First-principles data

We ran PET-MAD-S 1.6 (machine-learned potential) on TaNbMo2 (P2/m, no. 10) (uniaxial strain ∥ [100]: +3.6%) and found that its volume is 16.9 Å3/atom. When SnSi7 (P-43m, no. 215) (-1% equibiaxial strain in (001)) is calculated with GGA-PBE, the density ρ is 2.993 g/cc, the average nearest-neighbor distance is 2.405 Å, the minimum first-shell coordination distance d_min of Sn is 2.537 Å, the maximum first-shell bond length around tin is 2.537 Å and the out-of-plane strain normal to (001) is 0.767 %.